Task: estimate the r2SCAN meta-GGA result for a Ge vacancy near the interface of SiO2 on Si0.75Ge0.25(110) strained to Si (6.8 Å into the Si0.75Ge0.25 from interface 1, at a site bonded to 1 Ge + 3 Si) (remark: one site in one model; one charge is only metastable; a nearby site is lower; a lower state of another sort isn't counted; not converged with the cell's size; the same calculation in HSE06 missed its lab check).
Answer: thermodynamic charge-state transition energy (+1/0) from the valence band top of Si0.75Ge0.25 -0.36 eV